{"formula": "ZnCd4S4Se", "sg": "P1", "xc": "Stillinger-Weber (force field)", "bulk modulus K [GPa]": 64}
{"formula": "intermetallic Mn12W2CrFe", "sg": "Imm2", "xc": "DFT-PBEsol", "bulk modulus K [GPa]": 255}
{"formula": "CsTi5Se8", "sg": "C2/m", "xc": "DFT-HSE06", "near-Fermi-level density of states (DOS, window half-width ≈ 0.4 eV) [states/eV per atom]": 0.343}
{"formula": "Zr3TaCr8", "sg": "Cm", "case": "Y substituting for Zr (next to 12 Cr, 3 Ta and 1 Zr), 1 in 9", "xc": "PET-OMat-S (machine-learned potential)", "energy of substitution [eV]": 1.57}
{"formula": "TiNiGe2", "sg": "P4/nmm", "xc": "MACE-MPA-0 (machine-learned potential)", "E_form [eV per atom]": -0.43}
{"formula": "intermetallic Sr2Pt4Zn3Ga", "sg": "C222", "case": "substitutional manganese impurity at the platinum site (Mn_Pt) (site 1 of 3), 1 in 12", "xc": "DFT-HSE06", "near-Fermi-level density of states (DOS, window half-width ≈ 0.4 eV) [states/eV per atom]": 0.332, "spin polarization near the Fermi level [%]": -2.99, "net spin magnetic moment per cell [μ_B]": 4.356, "maximum spin magnetic moment on a single atom [μ_B]": 4.476}
{"formula": "intermetallic MnFe2Al", "sg": "I4/mmm", "case": "substitutional cadmium impurity at the manganese site (Cd_Mn), 1 in 8", "xc": "N12", "remark": "doubtful: it includes the strain energy of another functional's geometry", "energy of substitution [eV]": 2.61}
{"formula": "HfPtS3Se", "sg": "Pm", "case": "sheet, 1 layer", "xc": "MS-PBEl", "direction-averaged hole mass mh (harmonic mean) [mₑ]": 0.765}